Calculated properties

Calculations on the band of the bend of AsH bonded to As and two Ga (the higher in wavenumber of 2 such; 4 modes per cell) on GaAs(100)-(2×2), ending in As dimers with one H each (1.3 nm² supercell) with rev-vdW-DF2 yield a harmonic wavenumber (intensity-weighted mean) of 592 cm-1.
With ωB97X-D3(BJ), we obtain for gaseous C(OH) (name: hydroxocarbon) a harmonic wavenumber (mode 1 of 3 in ascending order) of 1145 cm-1, a harmonic wavenumber (mode 2 of 3 in ascending order) of 1423 cm-1 and a harmonic wavenumber (mode 3 of 3 in ascending order) of 3479 cm-1.
With PBEsol, we obtain for the band of the Si-F stretch of F bonded to Si (8 modes per cell) on F-terminated Si(100)-(2×1) (one F per dimer atom) (1.2 nm² supercell) a harmonic wavenumber (intensity-weighted mean) of 869 cm-1.
With r²SCAN+rVV10, we obtain for a gain peak (mostly the antisymmetric C-H stretch of CH3 bonded to O) in the infrared difference spectrum (after less before, reacting groups only, field normal to the surface, 20 cm-1 line width) of the step O-H* + Hf(OMe)4 → O-Hf(OMe)3* + MeOH on OH-covered monoclinic HfO2(-111) (2.3 terminal OH nm⁻², 2.3 bridging OH nm⁻²) (1.3 nm² supercell) (remark: such values missed their lab check in r2SCAN+rVV10; the product may have lower forms) a harmonic wavenumber of 3078 cm-1.
With r²SCAN+rVV10, we obtain for the band of the rock of GeH3 bonded to Si (mixed with the motion of the slab's own bonds; 2 modes per cell) at the reacting site after the step GeH4(g) → GeH3* + H* (at the two atoms of one dimer (bare Si and bare Si)) on clean Si0.25Ge0.75(001)-2×1 (2.5 nm² supercell) (remark: the product may have lower forms) a harmonic wavenumber (intensity-weighted mean) of 465 cm-1 and a harmonic wavenumber with D in place of H of 379 cm-1.
With r²SCAN+rVV10, we obtain for the band of the bend of OH bonded to Si (mixed with the antisymmetric Si-O stretch of OH bonded to Si; motion of the slab's own bonds; the lower in wavenumber of 2 such; 5 modes per cell) on α-quartz SiO2(0001) with 9.7 geminal silanols per nm² (1.4 nm² supercell) (remark: such values missed their lab check in r2SCAN+rVV10) a harmonic wavenumber (intensity-weighted mean) of 1003 cm-1 and a harmonic wavenumber with D in place of H of 760 cm-1.
With r2SCAN, we obtain for the C-H pair (C_O–H_i) in corundum (Al2O3) (charge -1, C1 symmetry, local vibrational mode: the highest of 4, mainly a stretch of C-H) a harmonic wavenumber of 3206 cm-1, a harmonic wavenumber (D in place of the defect's H) of 2344 cm-1 and a harmonic wavenumber (¹³C in place of ¹²C at the defect's C) of 3197 cm-1.
Calculations on the Sc-H pair (Sc_Ga–H_i) in wurtzite GaN [P6_3mc] (charge +1, Cs symmetry, local vibrational mode: the 3rd highest of 5, a bend or wag of H across its bond to N) with r2SCAN yield a harmonic wavenumber of 965 cm-1.
Calculations on the B-C pair (B_C–C_i) in 4H-SiC (4H polytype, charge -1, Cs symmetry, local vibrational mode: the 2nd highest of 3 found about its light atoms) with RPBE at r²SCAN's lattice yield a harmonic wavenumber of 1047 cm-1.
With rev-vdW-DF2, we obtain for the band of the bend of CH bonded to three C (mixed with the motion of the slab's own bonds; 8 modes per cell) at the reacting site after the step C-H* + MoO2Cl2 → C-MoO2Cl* + HCl on diamond (111) slab with every top-layer C capped by a single H (0.9 nm² supercell) (remark: the product may have lower forms) a harmonic wavenumber (intensity-weighted mean) of 1259 cm-1.
With r2SCAN, we obtain for Si on In's site next to a vacancy of In in zinc-blende InP [F-43m] (charge -2, Cs symmetry, local vibrational mode: the 2nd highest of 6 found about its light atoms) (remark: further local modes may be missing) a harmonic wavenumber of 393 cm-1, a harmonic wavenumber (64-site cell, one k-point) of 396 cm-1 and a harmonic wavenumber (³⁰Si in place of ²⁸Si at the defect's Si) of 385 cm-1.
With rev-vdW-DF2, we obtain for the band of the antisymmetric deformation of CH3 bonded to Si (6 modes per cell) at the reacting site after the step N-H* + SiMe3Cl → N-SiMe3* + HCl on β-Si3N4(0001) covered with NH2 (6.0 nm⁻²) and NH (6.0 nm⁻²) (1.5 nm² supercell) (remark: such values missed their lab check in r2SCAN+rVV10; the product may have lower forms) a harmonic wavenumber (intensity-weighted mean) of 1411 cm-1.
Calculations on the band of the O-H stretch of OH bonded to three Mg (6 modes per cell) at the reacting site before the step O-H* + HfCl4 → O-HfCl3* + HCl on hydroxylated MgO(111), with 13.1 bridging OH per nm² (0.9 nm² supercell) with PBEsol (remark: such values missed their lab check in r2SCAN+rVV10) yield a harmonic wavenumber (intensity-weighted mean) of 3822 cm-1.
With rev-vdW-DF2, we obtain for the band of the Ti-Cl stretch of Cl bonded to Mo and Ti (one mode per cell) at the reacting site after the step TiCl4 → TiCl3* + Cl* on clean (110) surface of molybdenum (1.1 nm² supercell) (remark: such values missed their lab check in r2SCAN+rVV10; the product may have lower forms) a harmonic wavenumber of 350 cm-1.
Calculations on the band of the antisymmetric deformation of SiH3 bonded to Si (2 modes per cell) at the reacting site after the step SiH4(g) → SiH3* + H* (at the two atoms of one dimer (bare Si and bare Si)) on clean Si0.5Ge0.5(001)-2×1 (2.5 nm² cell) with rev-vdW-DF2 (remark: the product may have lower forms) yield a harmonic wavenumber (intensity-weighted mean) of 903 cm-1.
Calculations on gaseous PbH2⁺ (doublet, in loosely held pieces, cation of: lead dihydride) with ωB97X-D3(BJ) yield a harmonic wavenumber (mode 1 of 3 in ascending order) of 437 cm-1, a harmonic wavenumber (mode 2 of 3 in ascending order) of 684 cm-1 and a harmonic wavenumber (mode 3 of 3 in ascending order) of 4147 cm-1.
With r2SCAN, we obtain for the Si-H pair (Si_Ge–H_i) in diamond-cubic Ge (at the measured lattice, charge +1, C3v symmetry, local vibrational mode: the 2nd highest of 4, 2-fold degenerate) a harmonic wavenumber of 404 cm-1, a harmonic wavenumber (64-site cell, one k-point) of 411 cm-1, a harmonic wavenumber (D in place of the defect's H) of 402 cm-1 and a harmonic wavenumber (³⁰Si in place of ²⁸Si at the defect's Si) of 394 cm-1.
With HSE06 at r²SCAN's lattice, we obtain for the vacancy-H pair (Va_O–H_i) in ordered Hf0.5Zr0.5O2 [Pc] (polar orthorhombic phase, Hf and Zr in alternate (001) planes, charge -3, at a 3-fold site of O, C1 symmetry, local vibrational mode: the 2nd highest of 3) a harmonic wavenumber (96-site cell, one k-point) of 1161 cm-1.
Calculations on the vacancy-H pair (Va_O–H_i) in sinoite (Si2N2O) (charge -1, C1 symmetry, local vibrational mode: the highest of 2, mainly a stretch of Si-H) with r2SCAN yield a harmonic wavenumber of 1863 cm-1, a harmonic wavenumber (D in place of the defect's H) of 1336 cm-1 and a harmonic wavenumber (³⁰Si in place of ²⁸Si at a Si 1.55 Å from the defect's H) of 1861 cm-1.
With HSE06 at r²SCAN's lattice, we obtain for the vacancy-H pair (Va_Ti–H_i) in anatase (TiO2) (charge -3, C1 symmetry, local vibrational mode: the 2nd highest of 2, a bend or wag of H across its bond to O) a harmonic wavenumber of 1013 cm-1.
Calculations on the band of the bend of NH bonded to three Al (the highest in wavenumber of 4 such; one mode per cell) at the reacting site after the step N-H* + SiMe3(NMe2) → N-SiMe3* + HNMe2 on AlN(10-10), with one NH2 on each top Al and one H on each top N (0.9 nm² cell) with PBEsol (remark: the product may have lower forms) yield a harmonic wavenumber of 1037 cm-1.
With HSE06 at r²SCAN's lattice, we obtain for Si on Ga's site next to interstitial H in CuAu-I ordered InGaAs2 [P-4m2] (In and Ga in alternate (001) planes (the real alloy is mostly random), charge 0, Cs symmetry, local vibrational mode: the highest of 5, mainly a stretch of Si-H) a harmonic wavenumber (64-site cell, one k-point) of 1947 cm-1.
Calculations on the band of the antisymmetric deformation of CH3 bonded to Ru and Si (mixed with the antisymmetric deformation of CH3 bonded to Si; the higher in wavenumber of 2 such; 2 modes per cell) at the reacting site before the step Cl* + SiMe3* → SiMe3Cl (earlier: SiMe3Cl dissociates at its bond to Cl) on clean (0001) surface of ruthenium (1.0 nm² supercell) with r²SCAN+rVV10 (remark: such values missed their lab check in r2SCAN+rVV10) yield a harmonic wavenumber (intensity-weighted mean) of 1428 cm-1 and a harmonic wavenumber with D in place of H of 1034 cm-1.